Calculated properties

We ran AK13 on AlBNAs (space group Amm2) (remark: doubtful) and found that its directional harmonic mean hole mass ⟨1/m_h*⟩⁻¹ is 0.407 mₑ.

We ran PBEsol+D3(BJ) on CdZn4S3Se2 (space group R3m) and found that its directional harmonic mean hole mass ⟨1/m_h*⟩⁻¹ is 0.340 mₑ.

We ran HSE06 hybrid DFT on V6NbMo (space group Amm2) (remark: doubtful: it includes the strain energy of another functional's geometry) and found that its formation energy is 0.00 eV per atom.

When TaNbC2 (space group P-6m2) is calculated with HSE06 hybrid DFT, the formation energy is -0.53 eV per atom.